First-principles data

When K2PaSe3 [C2/m] (at 600 K) is calculated with r2SCAN+rVV10, the phononic part of the thermal conductivity is 0.96 W/m·K, the lattice thermal conductivity κl in the absence of isotopic disorder is 0.96 W/m·K, the lattice thermal conductivity κL for 100 nm grains is 0.82 W/m·K, the lattice contribution to the thermal diffusivity is 0.73 mm²/s, the heat capacity at constant volume (Cv) is 1.32 MJ/(m³ K) and the heat-capacity-weighted mean anharmonic linewidth relative to frequency (%) is 4.5. We ran r²SCAN on Ir₂ZnSe₄ [Fd3̄m] (at 300 K) and found that its phononic part of the thermal conductivity is 17 W/m·K, its lattice thermal conductivity κl in the absence of isotopic disorder is 17 W/m·K, its lattice thermal conductivity κL for 100 nm grains is 6.4 W/m·K, its lattice contribution to the thermal diffusivity is 9.0 mm²/s, its heat capacity at constant volume (Cv) is 1.88 MJ/(m³ K) and its heat-capacity-weighted mean anharmonic linewidth relative to frequency (%) is 0.99. When AlLaTe₂ [Pm] (at 600 K) is calculated with r2SCAN+rVV10, the phonon thermal conductivity along the a axis is 2.4 W/m·K, the lattice thermal conductivity κl in the b direction is 2.5 W/m·K and the LTC along the c-axis is 2.2 W/m·K. We ran r²SCAN on CrMnZnS₄ [Imma] (at 600 K) (remark: metallic, and in good metals electrons carry most of the heat; the lattice part leaves out scattering by electrons, so may be too high) and found that its phononic part of the thermal conductivity is 4.6 W/m·K, its lattice thermal conductivity κl in the absence of isotopic disorder is 4.7 W/m·K, its lattice thermal conductivity κL for 100 nm grains is 3.0 W/m·K, its lattice contribution to the thermal diffusivity is 2.1 mm²/s, its heat capacity at constant volume (Cv) is 2.22 MJ/(m³ K) and its heat-capacity-weighted mean anharmonic linewidth relative to frequency (%) is 3.3. We ran r2SCAN+rVV10 on Ga₅As₃Se₃ [Pmm2] (at 300 K) and found that its phononic part of the thermal conductivity is 9.9 W/m·K, its lattice thermal conductivity κl in the absence of isotopic disorder is 10 W/m·K, its lattice thermal conductivity κL for 100 nm grains is 5.4 W/m·K, its lattice contribution to the thermal diffusivity is 6.0 mm²/s, its heat capacity at constant volume (Cv) is 1.64 MJ/(m³ K) and its heat-capacity-weighted mean anharmonic linewidth relative to frequency (%) is 0.72. When SrNi₂P₂O₈ [P1̄] (at 600 K) is calculated with r2SCAN+U, the phonon thermal conductivity along the a axis is 1.7 W/m·K, the lattice thermal conductivity κl in the b direction is 1.3 W/m·K and the LTC along the c-axis is 1.3 W/m·K. When AlHg₂CuS₄ [I4̄] (at 300 K) is calculated with r²SCAN, the phononic part of the thermal conductivity is 0.93 W/m·K, the lattice thermal conductivity κl in the absence of isotopic disorder is 0.93 W/m·K, the lattice thermal conductivity κL for 100 nm grains is 0.61 W/m·K, the lattice contribution to the thermal diffusivity is 0.54 mm²/s, the heat capacity at constant volume (Cv) is 1.72 MJ/(m³ K) and the heat-capacity-weighted mean anharmonic linewidth relative to frequency (%) is 4.6. We ran r²SCAN on spinel Cu₂GeO₄ (at 600 K) and found that its phononic part of the thermal conductivity is 9.1 W/m·K, its lattice thermal conductivity κl in the absence of isotopic disorder is 9.2 W/m·K, its lattice thermal conductivity κL for 100 nm grains is 6.6 W/m·K, its lattice contribution to the thermal diffusivity is 2.6 mm²/s, its heat capacity at constant volume (Cv) is 3.53 MJ/(m³ K) and its heat-capacity-weighted mean anharmonic linewidth relative to frequency (%) is 2.4.